{"formula": "Ga2Cl6 adsorbed on hydroxylated α-Al2O3(0001), with 15.3 bridging OH per nm²", "case": "coverage 0.73 per nm², reacted: split into 2 × GaCl3 (on O), 2 Ga-Cl bonds opened", "xc": "rev-vdW-DF2//r2SCAN+rVV10", "remark": "not checked against measurements; other products may be lower", "E_ads for reactive adsorption from the gas phase (negative if exothermic) [eV]": -2.44}
{"formula": "P42/nmc Hf0.5Zr0.5O2 containing 12.5 cation% Al, 6.25 cation% Si and compensating vacancies on 3.12% of O sites", "case": "fully relaxed, single Hf13Zr13Al4Si2O62 SQS", "xc": "r2SCAN+rVV10", "remark": "not checked against measurements; the tetragonal cell is distorted, and is tetragonal only on average", "shortest axis of the pseudocubic unit cell [Å]": 5.001, "intermediate pseudo-cubic cell parameter [Å]": 5.041, "longest edge of the pseudocubic cell [Å]": 5.195}
{"formula": "monoclinic HfO2", "sg": "P2_1/c", "case": "nitrogen incorporated on the oxygen sublattice (N_O), O sublattice position coordinated by 4 Hf atoms, mean separation 2.20 Å, total spin magnetization 1 μB (charge state 0), 0 μB (charge state -1), metastable state of the 0 defect", "xc": "hybrid DFT (HSE06)", "remark": "one charge is never the lowest (negative U); such barriers missed their lab check, and real ones can be far lower", "classical electron capture barrier at charge 0 from the configuration coordinate diagram [eV]": 1.69, "Marcus barrier for electron capture in charge state 0 [eV]": 1.96}
{"formula": "V_O with added F near the a-HfO2/a-In3GaZn2O8 interface", "case": "0.5 Å into the a-In3GaZn2O8 from interface 1", "xc": "HISS", "remark": "one site in one model; shallow levels aren't counted", "charge state stable throughout the band gap of amorphous In3GaZn2O8 [e]": 1}
{"formula": "amorphous 2:1:3 indium-gallium-zinc oxide", "case": "Zn atom (bonded to 5 O; 2.26 Å from the defect) at interstitial H (charge +1; as a hydroxyl; nearest metals Zn at 2.3 Å, Zn at 2.4 Å, Ga at 2.5 Å, In at 2.9 Å and In at 2.9 Å)", "xc": "DFT (r2SCAN)", "remark": "such values missed their lab check; a learned potential made the glass", "C_Q(⁶⁷Zn) [MHz]": 22.7, "asymmetry parameter of the nuclear quadrupole interaction": 0.45}
{"formula": "Ru(0001)-p(2×2)-O (θ = 1/4, hcp sites)", "case": "surface Ru atom (bonded to 9 Ru, and to O and C of the adsorbate; 1.2 Å below the adsorbate-free surface's top heavy atom; one of 3 alike) beside intact adsorbed W(CO)6, surface coverage 0.99 nm⁻²", "xc": "r2SCAN on r2SCAN+rVV10 geometries", "remark": "at best metastable, as a reacted form is lower", "Bader effective charge of ruthenium in the ground state [e]": 0.20, "q_Bader(Ru) with the core hole (hole charge included) [e]": -0.12}
{"formula": "amorphous indium gallium oxide with an atomic In:Ga ratio of 1:2", "case": "In atom (bonded to 5 O at 2.08 to 2.21 Å), defect-free, melt-quenched sample 2", "xc": "HSE06 on r2SCAN geometries", "remark": "such values missed their lab check, which had only other elements; a learned potential made the glass; the sign means little, as η is near 1", "¹¹⁵In NMR quadrupolar coupling parameter C_Q [MHz]": -203}
{"formula": "initially bare NiAl(110), after adsorbing 26.0 F per nm²", "case": "removal of one surface atom as AlF3(g), 0.92 nm² cell", "xc": "r2SCAN+rVV10", "remark": "not checked against measurements; a rebuilt layer, which a real surface needn't reach; an upper bound", "ΔE_removal at the most favorable site found, with any ligands drawn from the surface [eV]": 3.45}
{"formula": "the transition state of the gas-phase reaction MoOCl4 + B(OH)(OSiH3)2 → MoO(OB(OSiH3)2)Cl3 + HCl", "case": "singlet path; second reactant: a molecular model of boron's hydroxyl; surface modeled: silica", "xc": "ωB97X-D3(BJ)", "absolute value of the imaginary frequency [1/cm]": 823, "overall charge on the first reactant's atoms by Hirshfeld (stockholder) partitioning [e]": 0.05}
{"formula": "regular Al-O bond near the interface of amorphous Al2O3 on bixbyite In2O3(001)", "case": "2.8 Å into the amorphous Al2O3 from interface 1, total charge 0, reaction: Al-O + H2 → Al-H + H-O", "xc": "HISS", "remark": "one path at one site in one model; the bonds that change differ from those named; not checked against measurements", "formation energy of the initial state from the neutral site and gas-phase H2 [eV]": 1.06, "apparent reaction barrier measured from the isolated neutral site and gaseous H2 [eV]": 2.04, "EFS relative to neutral site + H2(g) [eV]": 1.21}
{"formula": "step in which adsorbed MoO2I2 and adsorbed H react to give adsorbed MoO2I and adsorbed HI on Mo(110)", "xc": "r2SCAN+rVV10//rev-vdW-DF2", "remark": "the same calculation in rev-vdW-DF2 missed its lab check; no saddle, and the path may rise further", "top of the proposed energy profile, referenced to the individually adsorbed reactants [eV]": 2.40}
{"formula": "gas-phase reaction Ta(NEt)Et3 → Ta(NEt)Et2 + Et", "xc": "ωB97M(2)//PBE0-D3(BJ)", "bond dissociation enthalpy at 298 K [kJ mol⁻¹]": 311.3}
{"formula": "unpassivated silicon (100) in the p(2×2) tilted-dimer structure", "case": "I atom (bonded to Si of the surface) of reacted HI (split into I (on Si) and H (on Si)), surface coverage 0.85 nm⁻²", "xc": "r2SCAN+rVV10", "remark": "other products may be lower", "bond length between adsorbate I and surface Si [Å]": 2.47, "height above the topmost non-hydrogen atom of the adsorbate-free surface [Å]": 2.0}
{"formula": "dissociation of gaseous CuCl(OH2) into CuCl and H2O", "xc": "B2GP-PLYP-D3(BJ)//ωB97X-D3(BJ)", "remark": "not checked against measurements", "bond dissociation energy D_0 [eV]": 1.23}
{"formula": "amorphous In2O3", "case": "O atom (bonded to 4 In; 2.74 Å from the defect) at an O vacancy (charge +2; the missing O was bonded to 4 In; nearest metals In at 2.3 Å, In at 2.5 Å, In at 2.5 Å, In at 2.6 Å and In at 3.1 Å)", "xc": "HSE06 on r2SCAN geometries", "remark": "such values missed their lab check; a learned potential made the glass", "oxygen-17 quadrupolar coupling C_Q [MHz]": -2.51}
{"formula": "isolated neutral Cd–Ba diatomic system", "case": "energies in the center-of-mass system, classical scattering by the repulsive branch of the lowest state identified", "xc": "scalar-relativistic Hartree-Fock", "remark": "not checked against measurements", "momentum-transport cross section for collisions at 100 eV [Å²]": 5.78, "momentum-transport cross section for collisions at 300 eV [Å²]": 3.67, "momentum-transport cross section for collisions at 1000 eV [Å²]": 2.10, "momentum-transport cross section for collisions at 3000 eV [Å²]": 1.12}
{"formula": "gas-phase elimination of the OH⁻ anion from TiCl(OH)2⁻ to leave TiCl(OH)", "xc": "ωB97M-V//ωB97X-D3(BJ)", "remark": "not checked against measurements; a ground state's spin is unsure", "dissociation energy (T = 0 K) [eV]": 3.95}
{"formula": "a-Si3N4 with an areal density of 4.3 per nm² for NH2 and 4.3 per nm² for NH", "case": "reaction N-H* + MoCl5 → N-MoCl4* + HCl at a full inhibitor layer of butanoic acid (bound by nPrCOOH + NH2* → C4H7O2* + NH3; 4.3 per nm²), less one molecule per cell,, 1.16 nm² surface unit cell", "xc": "HSE06-D3(BJ)//r2SCAN+rVV10", "remark": "not checked against measurements; from a constrained structure, not a true saddle; its edge-sharing tetrahedra may be unusually reactive; one patch of a glass that a learned potential made; the slab has a lower form; the true top may be higher", "ΔE‡ relative to the separated reactants [eV]": 0.17, "activation barrier relative to the adsorbed state [eV]": 1.16, "change in transition-state energy on inhibition, inhibited minus uninhibited, most favourable site on each surface [eV]": 1.44}
{"formula": "YPd2In", "sg": "Fm-3m", "xc": "DFT (r2SCAN)", "remark": "the lattice has imaginary phonons at 295 K in one or more functionals", "cell parameter a [Å]": 6.752}
{"formula": "bulk solid LaF3", "sg": "P-3c1", "case": "etch reaction LaF3(s) + H2(g) → LaHF2(g) + HF(g)", "xc": "ωB97M-V//r2SCAN+rVV10", "remark": "only r2SCAN+rVV10 has a lab check's verdict", "total reaction energy per atom removed [eV]": 7.13}
{"formula": "gas-phase dissociative attachment (e + Mo(CO)5(N2) → CO + Mo(CO)4(N2)⁻)", "xc": "ωB97M-V//ωB97X-D3(BJ)", "remark": "not checked against measurements", "thermochemical onset at 0 K [eV]": -0.04}
{"formula": "O on N's site beside a vacancy of N in free-standing monolayer h-BN", "xc": "dielectric-dependent range-separated hybrid r2SCAN", "remark": "the conduction band edge is a weakly bound state; such values missed their lab check", "Ec − ε(1+/2+) [eV]": 6.49, "Ec − ε(0/1+) [eV]": 5.36, "Ec − ε(1-/0) [eV]": 2.09}
{"formula": "isolated neutral Sc–Xe diatomic system", "case": "lowest-lying state found, measured from the free-atom dissociation limit", "xc": "scalar-relativistic Hartree-Fock", "remark": "not checked against measurements", "energy relative to the separated atoms at R = 0.25 Å [eV]": 11484.8, "energy relative to the separated atoms at R = 0.3 Å [eV]": 7401.5, "energy relative to the separated atoms at R = 0.35 Å [eV]": 5006.6, "energy relative to the separated atoms at R = 0.4 Å [eV]": 3531.0, "energy relative to the separated atoms at R = 0.45 Å [eV]": 2577.8, "energy relative to the separated atoms at R = 0.5 Å [eV]": 1921.5}
{"formula": "dissociation of SiCl2I2* into SiClI2* and Cl* on the Si-terminated TiSi(210) surface (lattice parameters b < c < a)", "xc": "rev-vdW-DF2", "remark": "this method missed its lab check; an adsorbate has partly split; it probably has a faster way to split; no saddle was found on the path", "energy barrier of the proposed pathway from the adsorbed reactant [eV]": 0.19}
{"formula": "amorphous TiO2 with 4.1 OH per nm²", "case": "H2 adsorbed on a full inhibitor layer of butanethiol (bound by BuSH + OH* → C4H9S* + H2O; 2.7 per nm²), 1.46 nm² cell", "xc": "transition-state theory on ωB97M-V//r2SCAN+rVV10", "remark": "r2SCAN+rVV10 missed its lab check on layers' densities and losses; one patch of a glass that a learned potential made", "Ea(molecular desorption, 250 °C) in the Arrhenius rate law [eV]": 0.02, "150 °C rate constant for desorption as the intact molecule, as log10(k/s⁻¹)": 12.7, "250 °C rate constant for desorption as the intact molecule, as log10(k/s⁻¹)": 12.7, "350 °C rate constant for desorption as the intact molecule, as log10(k/s⁻¹)": 12.7, "450 °C rate constant for desorption as the intact molecule, as log10(k/s⁻¹)": 12.7}
{"formula": "aqueous conversion of [Ce(C2H5O7P2)(OH)(H2O)5]⁻ (square antiprismatic, doublet, ligand bound by 2 phosphoryl O, protonated at alcohol O and phosphoryl O) to [Ce(C2H5O7P2)(OH)(H2O)4]⁻ (capped octahedral, doublet, ligand bound by 2 phosphoryl O, protonated at alcohol O and phosphoryl O)", "case": "balanced by liquid water; ligand, in any protonation state: 1-hydroxyethane-1,1-diphosphonate", "xc": "ωB97M-V/SMD//B3LYP-D4 with no outer waters", "remark": "not checked against measurements", "standard ΔG at 25 °C [kJ mol⁻¹]": 2.7}
{"formula": "gas-phase reaction LaEt3 + NH3 → LaEt2(NH2) + C2H6", "xc": "CCSD(T)//PBE0-D3(BJ)", "remark": "not checked against measurements", "ΔH_rxn at 298 K [kJ mol⁻¹]": -111.0}
{"formula": "Al-doped HfO2/SiO2 on Si(001)", "case": "Hf atom (bonded to 6 O at 1.99 to 2.23 Å; 0.4 Å into the amorphous SiO2 from the SiO2/HfO2 interface nearest the channel's lower face) in a stack", "xc": "hybrid DFT (HSE06)", "remark": "one small model of the interface", "IAO partial charge on Hf in the ground state [e]": 1.65}
{"formula": "single iron adatom on suspended monolayer GaSe without defects", "case": "at the transition state for crossing the sheet", "xc": "r2SCAN+rVV10", "distance of the atom from the monolayer mid-plane [Å]": 4.07, "Bader charge on the Fe atom [e]": 0.32, "Fe magnetic moment (Hirshfeld) [Bohr magnetons]": 3.66, "total spin moment M_tot [Bohr magnetons]": 4, "distance of closest approach between Fe and Se atoms [Å]": 2.55, "structural deformation energy of the sheet [eV]": 0.05}
{"formula": "wurtzite-type AlN with gallium substituted on 16.7% and gadolinium on 16.7% of the cation sites", "case": "fully relaxed, single Al32Ga8Gd8N48 SQS", "xc": "DFT (LDA)", "remark": "the same calculation in r2SCAN+rVV10 missed its lab check", "electromechanical coupling factor kt² [%]": 7.9}
{"formula": "gaseous TiCl2(NH2)⁻", "case": "anion of: amidodichlorotitanium", "xc": "ωB97M-V//ωB97X-D3(BJ)", "ground-state spin multiplicity (2S + 1)": 3}
{"formula": "interstitial H near the interface of SiO2 on the polar faces of 4H-SiC (model 3)", "case": "5.0 Å into the 4H-SiC from interface 1, the Si face, (0001), of 4H-SiC against SiO2, bonded to 1 C + 1 Si at charge +1, bonded to 4 Si at charge -1", "xc": "hybrid DFT (HSE06)", "remark": "one site in one model; its depth differs with its charge; this method missed its lab check; includes rebonding", "mass-weighted distortion ΔQ (+1/-1) [amu^½ Å]": 4.9}